{"compound": "platinum interstitial in amorphous HfO₂", "system": "charge state q = 0, lowest-energy site per supercell, averaged over supercells", "method": "r2SCAN", "remark": "not checked against measurements; a learned potential made the glass; the glass settled further in some cells", "solution energy (against bulk Pt) [eV]": 2.09, "solution energy (against a free Pt atom) [eV]": -3.58}